1. monoclinic ZrO₂, gallium-chlorine pair (Ga_Zr–Cl_O), charge +1, spin 1/2, on the O site with 3 Zr at a mean 2.09 Å, about C1 symmetry, nucleus: Cl with 1 Ga at 2.34 Å and 2 Zr at 2.50 to 2.62 Å, part of the defect, 2.87 Å from the atom with the most spin: HSE (remark: this charge is never the stable one) ³⁵Cl quadrupole coupling constant -17.3 MHz, asymmetry parameter of the electric-field-gradient (EFG) tensor 0.77, Voronoi atomic spin population ρ 0.016 electrons, spin-up minus spin-down s occupation in the atom's PAW sphere 0.001 electrons, site-projected net spin of p character (PAW sphere) 0.013 electrons